Computed values

Zr3TiS8 [R-3m]; SevenNet-0 (machine-learned potential) (remark: doubtful: the cell and its end members may not have kept one structure); mixing energy relative to TiS2 and ZrS2 in the Fd-3m structure: 11.22 meV per atom